| Crystal | Symmetry | System | Theory | Remark | Work function φ [eV] |
|---|---|---|---|---|---|
| tetragonal Nb$_2$Pt (101) surface | I4/mcm | 6.0 Å thick layer | r²SCAN | - | 4.32 |
| Mg3La4Sc | - | (110) film, about 11 Å thick, with Y for the outermost La | SOGGA | - | 3.28 |
| monoclinic Ga$_4$S$_3$Te$_3$ | Cm | free-standing 2D crystal, layer count 2 | mBEEF | doubtful | 5.14 |
| cubic MgScRhPd (110) surface | F$\bar{4}$3m | 6.7 Å thick layer | vdW-DF3-opt1 | - | 4.20 |
| tetragonal Nb$_2$Au (100) surface | P4/nmm | 10.1 Å thick layer | PBEsol | - | 3.89 |
| orthorhombic AuCu$_5$ (010) surface | Cmmm | 11.0 Å thick layer | mBEEF | - | 4.52 |
| rhombohedral TiV$_2$NiSi$_2$ (11$\bar{2}$0) surface | R$\bar{3}$m | 7.4 Å thick layer | LDA | - | 4.25 |
| Ti2ZnO | Cmcm | (001) surface, 8.2 Å film | LDA | - | 3.95 |
| hexagonal NbNi$_2$ (10$\bar{1}$0) surface | P6$_3$/mmc | 8.2 Å thick layer | r²SCAN | - | 4.28 |
| hexagonal SrAuP (11$\bar{2}$0) surface | P$\bar{6}$m2 | 6.4 Å thick layer | PBEsol | - | 3.84 |
| orthorhombic CaPtZn$_3$ (110) surface | Cmcm | 5.1 Å thick layer | PBEsol | - | 3.99 |
| CrB-type ScGa (100) surface | - | 15.8 Å thick layer | LDA | - | 3.72 |
| VCo2Ni | R-3m | (0001) surface, 17.9 Å film | r²SCAN | doubtful | 5.06 |
| Mn2AlSi | P4/mmm | (110) surface, 8.1 Å film | LDA | - | 4.75 |
| hexagonal MgLaAg$_2$ (10$\bar{1}$0) surface | P6$_3$/mmc | 12.5 Å thick layer | PBEsol | - | 3.13 |
| monoclinic Ca$_3$Ga$_4$Al$_2$ (010) surface | C2/m | 8.8 Å thick layer | r²SCAN | - | 3.86 |
| tetragonal VW$_3$Cr$_4$ (110) surface | P4/mmm | 6.3 Å thick layer | HSEsol | - | 5.03 |
| Ni2CuIn | I-4m2 | (100) surface, 9.3 Å film | r²SCAN | - | 4.50 |
| tetragonal Hf$_2$VC$_3$ (110) surface | I4/mmm | 9.0 Å thick layer | r2SCAN+SOC | - | 3.72 |
| hexagonal HfRhAs (10$\bar{1}$0) surface | P$\bar{6}$2m | 17.2 Å thick layer | r2SCAN+D3(BJ)-ATM | - | 3.72 |
| TaWS$_3$Te | - | bismuth on the tellurium site in a sheet, substitution level 1/6 | PBEsol | doubtful | 5.67 |
| orthorhombic Zr$_2$Ni$_2$In (110) surface | Cmmm | 11.3 Å thick layer | r²SCAN | - | 3.69 |
| PtAg$_3$ | - | (010)-cut slab, roughly 8 Å in thickness, a {110} face of the cubic parent, outermost silver substituted with cadmium | LDA | - | 4.10 |
| hexagonal LaRhGa (11$\bar{2}$0) surface | P6$_3$/mmc | 6.5 Å thick layer | PBEsol | doubtful: the cell's symmetry or starting geometry may have kept it from a lower structure | 3.53 |
| rhombohedral Zr$_3$NO (0001) surface | R$\bar{3}$ | 10.4 Å thick layer | HISS | - | 4.26 |
| Ca6Pt5Ag | Cmmm | (010) surface, 14.6 Å film | PBEsol | - | 2.95 |
| hexagonal Hf$_6$PtP$_2$ (10$\bar{1}$0) surface | P$\bar{6}$2m | 19.0 Å thick layer | r²SCAN | - | 3.92 |
| tetragonal MgSc$_4$Al$_5$ (101) surface | P4/mmm | 6.2 Å thick layer | HSE06 | - | 3.76 |
| Nb2CuSi2 | Immm | (100) surface, 12.8 Å film | r²SCAN | - | 4.33 |
| rhombohedral Au$_3$AgSn$_3$ (0001) surface | R$\bar{3}$ | 11.5 Å thick layer | r2SCAN+SOC | - | 4.41 |
| ZrMoGe | Pnma | (010) surface, 3.5 Å film | TM | - | 3.86 |
| InGaAs2 | R-3m | (11-20) surface, 9.6 Å film | LDA | - | 4.88 |